Calculated properties

Within fully quasi-harmonic phonons in HSE06 (with r2SCAN's k-mesh correction), CaCN2 [R-3m] is found to have a HSE06 fully quasi-harmonic mean linear CTE at room temperature of 10.8 ppm/°C.
Zn3InAlO6 [R3m] was studied in fully quasi-harmonic phonons in HSE06 (with r2SCAN's k-mesh correction), where its HSE06 fully quasi-harmonic mean linear CTE at room temperature equals 5.6 ppm/°C.
scheelite-type AsO$_4$Y was studied in fully quasi-harmonic phonons in HSE06 (with r2SCAN's k-mesh correction), where its HSE06 fully quasi-harmonic mean linear CTE at room temperature equals 7.4 ppm/°C.
Within fully quasi-harmonic phonons in HSE06 (with r2SCAN's k-mesh correction), ordered Mg$_{0.5}$Zn$_{0.5}$O [P3m1] is found to have a HSE06 fully quasi-harmonic mean linear CTE at room temperature of 4.9 ppm/°C.
Within fully quasi-harmonic phonons in HSE06 (with r2SCAN's k-mesh correction), In$_2$O$_6$Te [P321] is found to have a HSE06 fully quasi-harmonic mean linear CTE at room temperature of 5.0 ppm/°C.
Within fully quasi-harmonic phonons in HSE06 (with r2SCAN's k-mesh correction), InNSc$_2$ [P6$_3$/mmc] is found to have a HSE06 fully quasi-harmonic mean linear CTE at room temperature of 9.7 ppm/°C.
La$_2$O$_6$TiZn [P2$_1$/c] was studied in fully quasi-harmonic phonons in HSE06 (with r2SCAN's k-mesh correction), where its HSE06 fully quasi-harmonic mean linear CTE at room temperature equals 10.0 ppm/°C.
CuPt-ordered Ga$_{0.5}$Al$_{0.5}$As was studied in fully quasi-harmonic phonons in HSE06 (with r2SCAN's k-mesh correction), where its HSE06 fully quasi-harmonic mean linear CTE at room temperature equals 5.2 ppm/°C.
HfZr4C4 [I4/m] was studied in fully quasi-harmonic phonons in HSE06 (with r2SCAN's k-mesh correction), where its HSE06 fully quasi-harmonic mean linear CTE at room temperature equals 5.3 ppm/°C.